Simulation summary

Compound & Symmetry & Case & Method & Remark & Result \\
\hline
tantalum triselenide & P21/m & holes & HSE06 + SOC & - & thermoelectric power at 600 K and a carrier density of 1e+18 cm⁻³ 17 μV K⁻¹; thermoelectric power at 600 K and a carrier density of 1e+19 cm⁻³ 22 μV K⁻¹; thermoelectric power at 600 K and a carrier density of 1e+20 cm⁻³ 60 μV K⁻¹; thermoelectric power at 600 K and a carrier density of 1e+21 cm⁻³ 63 μV K⁻¹ \\
NbNiTe5 & Cmcm & holes & HSE06 + SOC & - & thermoelectric power at 600 K and a carrier density of 1e+18 cm⁻³ 1 μV K⁻¹; thermoelectric power at 600 K and a carrier density of 1e+19 cm⁻³ 1 μV K⁻¹; thermoelectric power at 600 K and a carrier density of 1e+20 cm⁻³ 1 μV K⁻¹; thermoelectric power at 600 K and a carrier density of 1e+21 cm⁻³ -1 μV K⁻¹ \\
BaSr5Te6 & C2/m & electrons & HSE06 + SOC & - & thermoelectric power at 600 K and a carrier density of 1e+18 cm⁻³ -569 μV K⁻¹; thermoelectric power at 600 K and a carrier density of 1e+19 cm⁻³ -371 μV K⁻¹; thermoelectric power at 600 K and a carrier density of 1e+20 cm⁻³ -183 μV K⁻¹; thermoelectric power at 600 K and a carrier density of 1e+21 cm⁻³ -50 μV K⁻¹ \\
AlGeO3 & P-31m & electrons & r2SCAN + SOC & - & thermoelectric power at 600 K and a carrier density of 1e+18 cm⁻³ -479 μV K⁻¹; thermoelectric power at 600 K and a carrier density of 1e+19 cm⁻³ -284 μV K⁻¹; thermoelectric power at 600 K and a carrier density of 1e+20 cm⁻³ -115 μV K⁻¹ \\
CaNb2O3(PO4)2 & C2/c & holes & HSE06 + SOC & - & thermoelectric power at 600 K and a carrier density of 1e+18 cm⁻³ 739 μV K⁻¹; thermoelectric power at 600 K and a carrier density of 1e+19 cm⁻³ 541 μV K⁻¹; thermoelectric power at 600 K and a carrier density of 1e+20 cm⁻³ 344 μV K⁻¹; thermoelectric power at 600 K and a carrier density of 1e+21 cm⁻³ 158 μV K⁻¹ \\
YGeF7 & P21 & electrons & r2SCAN + SOC & - & thermoelectric power at 600 K and a carrier density of 1e+18 cm⁻³ -557 μV K⁻¹; thermoelectric power at 600 K and a carrier density of 1e+19 cm⁻³ -360 μV K⁻¹; thermoelectric power at 600 K and a carrier density of 1e+20 cm⁻³ -175 μV K⁻¹; thermoelectric power at 600 K and a carrier density of 1e+21 cm⁻³ -42 μV K⁻¹ \\
BaTiGe2O7 & C2 & electrons & HSE06 + SOC & The electrons are so heavy that they may hop rather than move in bands, which the calculation assumes & thermoelectric power at 600 K and a carrier density of 1e+18 cm⁻³ -797 μV K⁻¹; thermoelectric power at 600 K and a carrier density of 1e+19 cm⁻³ -599 μV K⁻¹; thermoelectric power at 600 K and a carrier density of 1e+20 cm⁻³ -400 μV K⁻¹; thermoelectric power at 600 K and a carrier density of 1e+21 cm⁻³ -198 μV K⁻¹ \\
CsGa3 & I-4m2 & electrons & r2SCAN + SOC & The undoped crystal's own electrons and holes change the coefficient by 10 μV/K or more up to 10¹⁹ per cm³ at 600 K and up to 10²⁰ at 900 K, and the second set's often at heavier doping and lower temperature too. Those values, of which some even have their sign reversed, hang on the gap, and on giving electrons and holes the same relaxation time. r2SCAN usually makes a gap too narrow. HSE06 gives these bands a gap of 0.43 eV & thermoelectric power at 600 K and a carrier density of 1e+18 cm⁻³ 7 μV K⁻¹; thermoelectric power at 600 K and a carrier density of 1e+19 cm⁻³ -223 μV K⁻¹; thermoelectric power at 600 K and a carrier density of 1e+20 cm⁻³ -173 μV K⁻¹; thermoelectric power at 600 K and a carrier density of 1e+21 cm⁻³ -71 μV K⁻¹ \\
BaPt(SO4)2 & C2/m & holes & r2SCAN + SOC & The holes are so heavy that they may hop rather than move in bands, which the calculation assumes & thermoelectric power at 600 K and a carrier density of 1e+18 cm⁻³ 780 μV K⁻¹; thermoelectric power at 600 K and a carrier density of 1e+19 cm⁻³ 582 μV K⁻¹; thermoelectric power at 600 K and a carrier density of 1e+20 cm⁻³ 383 μV K⁻¹; thermoelectric power at 600 K and a carrier density of 1e+21 cm⁻³ 180 μV K⁻¹ \\
BaCuN & C2/c & holes & r2SCAN + SOC & The undoped crystal's own electrons and holes change the coefficient by 10 μV/K or more up to 10²⁰ per cm³ at 300 K, up to 10²⁰ at 600 K and up to 10²¹ at 900 K, and the second set's often at heavier doping and lower temperature too. Those values, of which some even have their sign reversed, hang on the gap, and on giving electrons and holes the same relaxation time. r2SCAN can close a real gap. HSE06 gives these bands a gap of 0.55 eV & thermoelectric power at 600 K and a carrier density of 1e+18 cm⁻³ -62 μV K⁻¹; thermoelectric power at 600 K and a carrier density of 1e+19 cm⁻³ -56 μV K⁻¹; thermoelectric power at 600 K and a carrier density of 1e+20 cm⁻³ 22 μV K⁻¹; thermoelectric power at 600 K and a carrier density of 1e+21 cm⁻³ 92 μV K⁻¹ \\
sodium orthoborate & P21/c & electrons & r2SCAN + SOC & - & thermoelectric power at 600 K and a carrier density of 1e+18 cm⁻³ -498 μV K⁻¹; thermoelectric power at 600 K and a carrier density of 1e+19 cm⁻³ -302 μV K⁻¹; thermoelectric power at 600 K and a carrier density of 1e+20 cm⁻³ -127 μV K⁻¹ \\
Ca2MoO5 & C2 & holes & HSE06 + SOC & - & thermoelectric power at 600 K and a carrier density of 1e+18 cm⁻³ 767 μV K⁻¹; thermoelectric power at 600 K and a carrier density of 1e+19 cm⁻³ 568 μV K⁻¹; thermoelectric power at 600 K and a carrier density of 1e+20 cm⁻³ 371 μV K⁻¹; thermoelectric power at 600 K and a carrier density of 1e+21 cm⁻³ 180 μV K⁻¹ \\